Calculated properties

At the LAK ΔSCF on r2SCAN geometries level, an O atom (of a hydroxyl; neighbours Ga at 1.87 Å (which has 4 O), Ga at 2.06 Å (5 O); H at 0.972 Å; 0.97 Å from the defect) at interstitial H (charge +1; as a hydroxyl; nearest metals Ga at 2.4 Å, Ga at 2.5 Å, Ga at 2.6 Å, Ga at 2.8 Å and Ga at 3.1 Å) in amorphous indium gallium oxide with an atomic In:Ga ratio of 1:5 (remark: a learned potential made the glass; includes a lasting rearrangement of the glass; without the cell's charged background, about 0.2 eV higher per unit of positive charge) shows a core-level O 1s binding-energy shift (relative to its element's mean in the defect-free film) of 1.18 eV.
According to RPBE ΔSCF on r2SCAN+rVV10 geometries, an O atom (bonded to S, and to Co of the surface) of intact adsorbed MeSO3H on uncovered (0001) face of cobalt (at a coverage of 1.19/nm²) (remark: not checked against measurements; at best metastable, as a reacted form is lower) has a core-level O 1s binding-energy shift (relative to O bonded to S in gaseous MeSO3H, 1.43 Å from its heavy neighbour, after adding the adsorbate-free surface's work function) of -1.46 eV.
According to LAK ΔSCF on r2SCAN geometries, an O atom (neighbours Zn at 1.91 Å (which has 4 O), Zn at 1.98 Å (5 O), In at 2.06 Å (3 O); 1.89 Å from the defect) at an O vacancy with one H 4.2 Å away (charge -1; as H on metal; the missing O was bonded to 2 In and 2 Zn; the metals nearest to the vacant site are In at 1.6 Å, Zn at 2.0 Å, Zn at 2.5 Å, In at 3.1 Å and Zn at 3.3 Å) in amorphous indium zinc oxide with an atomic In:Zn ratio of 1:2 (remark: not checked against measurements; a learned potential made the glass; it may ionize in a larger cell; metals trap two of the electrons, and in HSE06 such forms are almost never as stable as charge +1; without the cell's charged background, about 0.2 eV higher per unit of positive charge) has a core-level O 1s binding-energy shift (relative to its element's mean in the defect-free film) of -1.03 eV.
At the r2SCAN ΔSCF on HSE06+D3(BJ) geometries level, an O atom (bonded to 1 O at 1.44 Å and 3 Hf at 2.30 to 2.32 Å; 1.4 Å from the defect's centre; 3.2 Å into the amorphous HfO2 from the interface) at an O dangling bond (backed by one Hf) (charge +1; 2.5 Å into the amorphous HfO2 from the interface) in a stack of monolayer WS2 capped with amorphous HfO2 (remark: atoms' shifts narrowly missed their lab check; one small model of the interface; atoms move off their sites) shows a core-level O 1s binding-energy shift (relative to the mean line inside the amorphous HfO2 without the defect) of 2.72 eV.
According to PBEsol ΔSCF on r2SCAN+rVV10 geometries, an O atom (in C4H13N2O3Si; bonded to 2 O) of the adsorbed product of the step O-SiH(NMe2)2* + O3 → O-SiH(NMe2)(NMeCH2-OOOH)* (earlier: SiH(NMe2)3 binds at O-H and loses NMe2 as HNMe2) on low-cristobalite SiO2 (101) facet terminated by single silanols at 4.9/nm² (at a coverage of 0.61/nm²) (remark: not checked against measurements; the product may have lower forms; less sure, as electrons probably drifted into a level that the hole pulls down) has a core-level O 1s binding-energy shift (relative to O bonded to 2 O in gaseous O3) of -6.76 eV.
At the r2SCAN ΔSCF level, an O atom (neighbours Ga at 1.87 Å (which has 4 O), Ga at 1.91 Å (5 O), Zn at 2.02 Å (4 O)) in amorphous InGaZnO_x (In/Ga/Zn molar ratio 1/1/4) (defect-free quenched configuration #6) (remark: not checked against measurements; a learned potential made the glass) shows a core-level O 1s binding-energy shift (relative to its element's mean in the defect-free film) of 0.39 eV.
According to PBEsol ΔSCF on HSE06 geometries, an O atom (bonded to 1 B at 1.36 Å and 1 Si at 1.62 Å with an angle of 130°; bonded to the added B; 5.2 Å into the amorphous SiO2 from the interface) at a Si dangling bond (backed by three O) with B in place of the Si (charge 0; 4.1 Å into the amorphous SiO2 from the interface) in a stack of SiO2 on Si0.75Ge0.25(110) strained to Si (remark: atoms' shifts narrowly missed their lab check; one small model of the interface) has a core-level O 1s binding-energy shift (relative to the mean line inside the amorphous SiO2 without the defect) of 0.12 eV, an initial-state part of the O 1s shift (relative to the mean line inside the amorphous SiO2 without the defect) of 0.06 eV and a final-state (screening) part of the O 1s shift (relative to the mean line inside the amorphous SiO2 without the defect) of 0.06 eV.
According to PBEsol ΔSCF on r2SCAN+rVV10 geometries, an O atom (bonded to C) of intact adsorbed CO2 on non-crystalline Al2O3 carrying 7.2 fluorine atoms per nm² of surface (at a coverage of 0.90/nm²) (remark: not checked against measurements; one small patch, and a learned potential made the glass; the surface is metastable, as it has a lower form; less sure, as electrons probably drifted into a level that the hole pulls down) has a core-level O 1s binding-energy shift (relative to O bonded to C in gaseous CO2) of 0.81 eV.
According to r2SCAN ΔSCF, an O atom (bonded to 3 Hf at 2.01 to 2.22 Å; 2.9 Å from the defect's centre; 4.8 Å into the monoclinic HfO2(001) from the electrode's outer plane) at Cl on O's site (2.2 Å into the monoclinic HfO2(001) from the electrode's outer plane) in a stack of monoclinic HfO2(001) film with Ti3AlC(001) top and bottom electrodes (remark: atoms' shifts narrowly missed their lab check; one small model of the interface; the stack's own moments are left out; the shift's zero is unsure by a few tenths of an eV) has a core-level O 1s binding-energy shift (relative to the mean line 3 to 5.5 Å from the metal in the monoclinic HfO2(001) without the defect) of -0.32 eV.
At the r2SCAN ΔSCF level, N on O's site next to Si on Hf's site in HfSiO4 (I41/amd) (charge +3, atom: O with 1 N at 1.46 Å, 1 Si at 1.74 Å and 1 Hf at 2.28 Å, 1.5 Å from the defect) (remark: such values missed their lab check) shows a core-level O 1s binding-energy shift (relative to the perfect crystal) of 3.28 eV, an initial-state part of the O 1s shift (relative to the perfect crystal) of 3.46 eV and a final-state (screening) part of the O 1s shift (relative to the perfect crystal) of -0.18 eV.
At the r2SCAN ΔSCF level, aluminum at the magnesium position complexed with boron at the magnesium position (Al_Mg–B_Mg) in magnesia (MgO) (charge +2, atom: O with 1 B at 1.41 Å and 4 Mg at 2.17 to 2.25 Å, 1.4 Å from the defect) (remark: such values missed their lab check) shows a core-level O 1s binding-energy shift (relative to the perfect crystal) of 2.65 eV, an initial-state part of the O 1s shift (relative to the perfect crystal) of 2.49 eV and a final-state (screening) part of the O 1s shift (relative to the perfect crystal) of 0.16 eV.
According to r2SCAN ΔSCF, aluminum at the gallium position complexed with zirconium at the gallium position (Al_Ga–Zr_Ga) in monoclinic gallia (charge +1, on the Ga site with 6 O at 1.94 to 2.07 Å, atom: O with 1 Ga at 1.87 Å, 1 Al at 1.91 Å and 1 Zr at 2.02 Å, 1.9 Å from the defect) (remark: such values missed their lab check) has a core-level O 1s binding-energy shift (relative to the same site in the perfect crystal) of 0.66 eV, a core-level O 1s binding-energy shift (relative to the mean over O's sites in the perfect crystal) of 0.44 eV, an initial-state part of the O 1s shift (relative to the same site in the perfect crystal) of 0.58 eV and a final-state (screening) part of the O 1s shift (relative to the same site in the perfect crystal) of 0.08 eV.